Calculated properties

formula; symmetry; theory; E_form [eV per atom]
Ta5VC3; P31m; DFT-r2SCAN; -0.65
Al3GaS6; P1; DFT-r2SCAN; -1.13
N3Sc4; C2/c; DFT-r2SCAN; -1.87
Cd3MnO4; I4/mmm; r²SCAN+U; -1.47
PaAl2Ge; P4/mmm; DFT-r2SCAN; -0.33
Bi2O6Zn; P42/mnm; DFT-HSE06; -0.86
BaFe2O4; P21/c; r²SCAN+U; -2.16
Cd2CuGaSe4; I-42m; DFT-r2SCAN; -0.65